PBEsol ΔSCF on HSE06 geometries predicts that a Si atom (bonded to 4 O at 1.57 to 1.79 Å; 2.8 Å from the defect's centre; 5.0 Å into the amorphous SiO2 from the interface at the C face (000-1) of 4H-SiC) at an O vacancy (charge +2; 2.3 Å into the amorphous SiO2 from the interface at the C face (000-1) of 4H-SiC) in a stack of nitrided 4H-SiC/SiO2 stack with (0001) and (000-1) interfaces (remark: atoms' shifts narrowly missed their lab check; one small model of the interface; the frozen core made Si's shifts 12% too large in test molecules; includes this model's interface dipole; not converged with the cell's size) has a Si 2p core-level shift relative to the mean binding energy inside defect-free 4H-SiC of 4.30 eV and a Si 2p initial-state shift with respect to the average binding energy in the interior of the 4H-SiC without the defect of 2.76 eV.
HSE06 ΔSCF predicts that a Si atom (bonded to 4 O at 1.62 to 1.65 Å; 3.9 Å from the defect's centre; 2.3 Å into the amorphous SiO2 from the other interface) at interstitial H (charge +1; 5.4 Å into the amorphous SiO2 from the interface) in a stack of SiO2/Si(001) stack (structure 2) (remark: atoms' shifts narrowly missed their lab check; one small model of the interface; the frozen core made Si's shifts 12% too large in test molecules) has a ΔBE (Si 2p, same atom, with defect minus without) of 0.63 eV.